{"compound": "CdTe", "system": "nearest-neighbor Na_Cd–v_Cd pair, q = -1", "method": "r2SCAN", "Bader atomic charge at a single Te site (distance to defect centre: 2.5 Å) [e]": -0.39, "average Bader charge of 4 Te atoms 3.4 Å from the defect center [e]": -0.67, "average Bader charge of 2 Cd atoms 3.9 Å from the defect center [e]": 0.56, "Bader atomic charge at a single Te site (distance to defect centre: 4.2 Å) [e]": -0.29, "Bader atomic charge at a single Te site (distance to defect centre: 4.5 Å) [e]": -0.65, "Bader atomic charge at a single Te site (distance to defect centre: 4.7 Å) [e]": -0.56}